Calculated properties

Q: What does r²SCAN+SOC give for the (11-20) surface of La2IrAg (space group R-3m) (12.6 Å film)?
A: The near-Fermi-level density of states (DOS, window half-width ≈ 0.2 eV) is 0.566 states/eV per atom.

Task: estimate the r²SCAN+rVV10 result for the (100) surface of Sr2MnO3Cl (space group P4/nmm) (9.6 Å film).
Answer: near-Fermi-level density of states (DOS, window half-width ≈ 0.2 eV) 0.102 states/eV per atom, spin polarisation near the Fermi level 100 % and highest spin magnetic moment among all atomic sites 3.419 μB